Task: estimate the AM05 result for monoclinic NbHfY2O7 [Cm, monoclinic].
Answer: N(E) within ~0.4 eV of EF 0.145 states/eV per atom

Task: estimate the PET-OMAD-S (machine-learned potential) result for rhombohedral Sn4AgAu3 [R3, rhombohedral] (under biaxial strain of +1% in the (0001) plane, other dimensions fixed).
Answer: strain energy 2.316 meV/atom and mean biaxial stress (tension positive) 1.732 GPa

Task: estimate the r2SCAN+D3(BJ) result for triclinic Bi3As5O12 [P1, triclinic].
Answer: me* 1.22 m_e

Task: estimate the DFT (PBEsol) result for cubic perovskite rubidium manganese fluoride (-1.5% (001) biaxial strain).
Answer: volume per atom 14.8 Å³/atom

Task: estimate the r2SCAN+D3(BJ) result for corundum-type indium oxide ([1-100]–[0001] shear strain: +1.5%).
Answer: me* 0.19 m_e
In experiments on unstrained In2O3 (Ia-3), the electron mass is 0.3 m_e (crystalline).

Task: estimate the GLLB-SC result for monoclinic NbTaLiNaO6 [C2, monoclinic] (+2% (100) biaxial strain).
Answer: calculated E_gap 6.30 eV

Task: estimate the DFT-LDA result for rock-salt yttrium monoselenide [Fm-3m, cubic] (+2.4% (001) biaxial strain).
Answer: N(E) within ~0.2 eV of EF 0.495 states/eV per atom, avg. Fermi velocity vF 8.298 10⁵ m/s, strain energy 18.12 meV/atom and mean biaxial stress (tension positive) 5.186 GPa

Q: What does DFT-LDA give for hcp Fe [P63/mmc] (+3.38% shear strain between [1-100] and [11-20])?
A: The N(E) within ~0.2 eV of EF is 1.135 states/eV per atom, the avg. Fermi velocity vF is 3.945 10⁵ m/s, the strain energy is 7.368 meV/atom and the shear stress is 7.286 GPa.

Task: estimate the DFT (PBE) result for fcc iridium [Fm-3m, cubic].
Answer: lattice parameter a 3.873 Å, mass density 21.97 g/cm3, average nearest-neighbor distance 2.739 Å, d_min(Ir–first shell) 2.739 Å and maximum first-shell bond length around iridium 2.739 Å
Experimentally, Ir (Fm-3m) has a = 3.84 Å (fcc, 298 K) and a density of 22.5 g/cm³ (cubic).

Task: estimate the DFT-LDA result for tetragonal SnCu2ZnO4 [P4mm, tetragonal] (at 6 gigapascals).
Answer: calculated E_gap 0.00 eV

Q: What does DFT (r2SCAN) give for Co2AuIn2 [P3m1]?
A: The N(E) within ~0.2 eV of EF is 0.617 states/eV per atom, the spin polarization near EF is -39.31 % and the highest spin moment of any atom is 1.607 μ_B.

Task: estimate the DFT (PBEsol) result for AgHgO [P4/mmm] (remark: without LO-TO splitting).
Answer: ω_max(Γ) 449 cm^-1